formula; space group; theory; calculated electronic band gap [eV]
SiO(SeO3); P21/c; hybrid DFT (HSE06); 5.78
Li2BiSbSe4; P2/m; hybrid DFT (HSE06); 1.25
alpha-AlO(OH); -; hybrid DFT (HSE06); 7.63
Sc2InC MAX phase; -; DFT (PBEsol); 0.00